1. Li$_{5}$Sb (R32, rhombohedral), biaxially strained by +0.8% in the (0001) plane: GGA-PBE strain normal to the (0001) plane -0.237 %
2. TaWSe$_{4}$ (P$\bar{3}$m1, trigonal), biaxially strained by +0.5% in the (0001) plane: r2SCAN+D3(BJ) strain normal to the (0001) plane -0.229 %
3. Ga4PAs2Sb (R3m), +2% biaxial strain in the (0001) plane: GGA-PBEsol strain normal to the (0001) plane -0.938 %
4. Mn3Sn (P63/mmc), -0.8% biaxial strain in the (0001) plane: GGA-PBEsol strain normal to the (0001) plane 0.448 %
5. SrMn$_{2}$As$_{2}$ (P$\bar{3}$m1, trigonal), biaxially strained by -2% in the (0001) plane: GGA-PBEsol (remark: not the ground state) strain normal to the (0001) plane 1.495 %
6. TaWMo2Se8 (P-6m2), -0.8% biaxial strain in the (0001) plane: PBE+D3(BJ) strain normal to the (0001) plane 0.289 %
7. Co$_{10}$NiCu (P3m1, trigonal), biaxially strained by -1.6% in the (0001) plane: GGA-PBE strain normal to the (0001) plane 0.868 %
8. GaAlAsSb (R3m, rhombohedral), biaxially strained by -2% in the (0001) plane: GGA-PBE strain normal to the (0001) plane 0.974 %
9. WMoS$_{3}$Se (P3m1, trigonal), biaxially strained by -1.6% in the (0001) plane: PBE+D3(BJ) strain normal to the (0001) plane 0.564 %
10. WMo3N4 (P63mc), -1% biaxial strain in the (0001) plane: r²SCAN strain normal to the (0001) plane 0.625 %
11. Cs$_{4}$CdNi$_{3}$F$_{12}$ (R$\bar{3}$m, rhombohedral), biaxially strained by +3.6% in the (0001) plane: r²SCAN strain normal to the (0001) plane -2.487 %
12. Be (P6$_{3}$/mmc, hexagonal), biaxially strained by -1.6% in the (0001) plane: GGA-PBEsol strain normal to the (0001) plane 0.086 %
13. Cd$_{3}$Be$_{3}$SSe$_{5}$ (P3m1, trigonal), biaxially strained by -1.5% in the (0001) plane: GGA-PBE strain normal to the (0001) plane 0.785 %
14. TiCoNiSi$_{3}$ (R3m, rhombohedral), biaxially strained by -2% in the (0001) plane: GGA-PBE strain normal to the (0001) plane 1.819 %
15. Au3Ag4In5 (P3m1), -1% biaxial strain in the (0001) plane: PBE+D3(BJ) strain normal to the (0001) plane 0.828 %
16. TiSiC$_{2}$ (R3m, rhombohedral), biaxially strained by +0.75% in the (0001) plane: GGA-PBEsol strain normal to the (0001) plane -0.412 %
17. BaMo$_{6}$S$_{8}$ (R$\bar{3}$, rhombohedral), biaxially strained by -0.8% in the (0001) plane: GGA-PBEsol strain normal to the (0001) plane 0.301 %
18. hexagonal LaCl$_{3}$, biaxially strained by -1.6% in the (0001) plane: GGA-PBE strain normal to the (0001) plane 1.420 %
19. GeSi$_{7}$ (R3, rhombohedral), biaxially strained by -0.5% in the (0001) plane: GGA-PBEsol strain normal to the (0001) plane 0.281 %
20. Zn$_{4}$InGaO$_{7}$ (P6$_{3}$/mmc, hexagonal), biaxially strained by +2.4% in the (0001) plane: GGA-PBE strain normal to the (0001) plane -2.039 %
21. Ti3Ta3Ru4Cu2 (P-3m1), -2.4% biaxial strain in the (0001) plane: r²SCAN strain normal to the (0001) plane 2.383 %
22. TaNb$_{3}$C$_{4}$ (P$\bar{6}$m2, hexagonal), biaxially strained by +1.6% in the (0001) plane: GGA-PBE strain normal to the (0001) plane -0.510 %
23. CrVO3 (R3c), -0.5% biaxial strain in the (0001) plane: GGA-PBEsol strain normal to the (0001) plane 0.516 %
24. MoSeTe (P-6m2), +1.5% biaxial strain in the (0001) plane: rev-vdW-DF2 strain normal to the (0001) plane -0.706 %
25. MgZnO$_{2}$ (R$\bar{3}$m, rhombohedral), biaxially strained by +2% in the (0001) plane: GGA-PBE strain normal to the (0001) plane -1.144 %
26. GaAl$_{3}$PAs$_{3}$ (R3m, rhombohedral), biaxially strained by +1% in the (0001) plane: GGA-PBE strain normal to the (0001) plane -0.465 %
27. wurtzite AlN (P6$_{3}$mc, hexagonal), biaxially strained by +1% in the (0001) plane: GGA-PBE strain normal to the (0001) plane -0.561 %
28. WMoTe4 (P-6m2), -0.8% biaxial strain in the (0001) plane: rev-vdW-DF2 strain normal to the (0001) plane 0.394 %
29. Hf$_{2}$CN (R$\bar{3}$m, rhombohedral), biaxially strained by -0.5% in the (0001) plane: GGA-PBEsol strain normal to the (0001) plane 0.299 %
30. Ga$_{8}$Se$_{5}$S$_{3}$ (P3m1, trigonal), biaxially strained by -0.5% in the (0001) plane: r2SCAN+D3(BJ) strain normal to the (0001) plane 0.260 %
31. W3ReS4Se4 (P3m1), (0001) biaxial strain, ε = +2%: r2SCAN+D3(BJ) strain normal to the (0001) plane -1.073 %
32. La$_{3}$Ag$_{3}$Si$_{2}$Ge (P$\bar{6}$, hexagonal), biaxially strained by -0.5% in the (0001) plane: r²SCAN strain normal to the (0001) plane 0.385 %